First-principles data

compound & space group & system & method & remark & result \\
\hline
Zn₄BeSe₃Te₂ & Imm2 & Li_{Zn} (site 2 of 4), 1 in 12 & DD-r2SCANH & - & computed E_LUMO − E_HOMO 0.000 eV \\
AcLi₂NaP₂ & P3̄m1 & Sr_{Ac}, 25% Sr & HSE06 & - & computed E_LUMO − E_HOMO 0.000 eV \\
NaCl-type SnSe & - & Nb_{Sn}, 1 in 16 & HSE12s & doubtful: the moment doesn't fit the electron count, so bands are partly filled on this k-mesh & computed E_LUMO − E_HOMO 0.000 eV; net μ_spin per cell 3.25 μ_B; maximum site-projected spin moment 2.221 μ_B \\
MoSTe & P6̄m2 & - & HSE06+D3(BJ) & - & computed E_LUMO − E_HOMO 0.000 eV \\
Ga₃NP₂ & R3 & As_{P} (site 2 of 2), 1 in 8 & OFR2 & - & computed E_LUMO − E_HOMO 0.000 eV \\
Mg₂CaS₃ & P3̄m1 & neutral Cuᵢ, 24-atom cell & PBEsol+U & - & computed E_LUMO − E_HOMO 0.000 eV \\
InAl3P3Sb & R3m & Zn substituting for Al (next to 4 P), 1 in 12 & HSE06 & - & computed E_LUMO − E_HOMO 0.000 eV \\
CaAuAs & P31m & neutral Ca vacancy, 27-atom cell & HSE06 & - & computed E_LUMO − E_HOMO 0.000 eV \\